{"compound": "Sc2Si2Te3Se3", "space_group": "P1", "method": "DFT (r2SCAN)", "magnetic moment per atom [μB per atom]": 0.0}
{"compound": "Mo10As7", "space_group": "Pm", "method": "DFT (r2SCAN)", "magnetic moment per atom [μB per atom]": 0.0}
{"compound": "Ir6Pt2B8IBr2", "space_group": "P-1", "method": "DFT-PBEsol", "magnetic moment per atom [μB per atom]": 0.0}
{"compound": "LiBaCuF6", "space_group": "P312", "method": "r2SCAN+U", "remark": "the magnetic order is undecided", "magnetic moment per atom [μB per atom]": 0.0}